When the reaction O-H* + (O)2WCl3* → (O)3WCl2* + HCl (later ligand exchange; following O-H* + WCl5 → O-WCl4* + HCl and then O-H* + O-WCl4* → (O)2WCl3* + HCl; the grafted W is bonded to two O of the surface) on amorphous SiO2 with 4.1 OH per nm² (1.45 nm² cell) is calculated with transition-state theory on HSE06-D3(BJ)//r2SCAN+rVV10 (remark: r2SCAN+rVV10 missed its lab check on barriers; may be largely strain; one patch of a glass that a learned potential made), the base-10 logarithm of the barrier-crossing rate constant in s⁻¹ at 100 °C is -3.7, the base-10 logarithm of the barrier-crossing rate constant in s⁻¹ at 200 °C is -0.3, the base-10 logarithm of the barrier-crossing rate constant in s⁻¹ at 300 °C is 1.9 and the base-10 logarithm of the barrier-crossing rate constant in s⁻¹ at 400 °C is 3.4.
When the reaction Si2H6(g) → Si2H5* + H* (dissociative adsorption) at the two atoms of one dimer (bare Ge and bare Ge) on 2×1-reconstructed Si(001), otherwise H-terminated (2.36 nm² cell) is calculated with transition-state theory on rev-vdW-DF2//r2SCAN+rVV10 (remark: r2SCAN+rVV10 missed its lab check on barriers), the log10 of the surface reaction rate constant in s⁻¹, starting from the adsorbed state, at 800 °C is 9.9 and the log10 of the surface reaction rate constant in s⁻¹, starting from the adsorbed state, at 1000 °C is 10.2.
We ran transition-state theory on r2SCAN+rVV10 on the etch step (*Si)GeHF2 → *SiH + GeF2(g) (GeF2 leaving) on H-terminated Si(111) with one H per top-layer Si atom (1.15 nm² cell) (remark: this method missed its lab check on barriers) and found that its log10 of the first-order rate constant k (s⁻¹) for crossing the barrier at 25 °C is -17.9, its log10 of the first-order rate constant k (s⁻¹) for crossing the barrier at 250 °C is -4.7 and its log10 of the first-order rate constant k (s⁻¹) for crossing the barrier at 600 °C is 2.4.